First-principles data

* wurtzite GaN in P63mc, Mn on Ga's site next to S on N's site, charge +1, spin 2, about Cs symmetry, nucleus: Ga with 4 N at 1.93 to 1.96 Å, 2.95 Å from the atom with the most spin: DD-PBE0 on HSE06 geometries ⁶⁹Ga quadrupole coupling constant -7.27 MHz, Voronoi atomic spin population ρ 0.007 electrons
* β-Ga2O3 in C2/m, Al on Ga's site next to Ca on Ga's site, charge +1, spin 1, on the Ga site with 6 O at a mean 2.00 Å and the Ga site with 6 O at a mean 2.00 Å, about C1 symmetry, nucleus: Ga with 6 O at 1.93 to 2.07 Å, 2.07 Å from the atom with the most spin: r2SCAN on HSE06 geometries ⁶⁹Ga quadrupole coupling constant 13.1 MHz, Voronoi atomic spin population ρ -0.006 electrons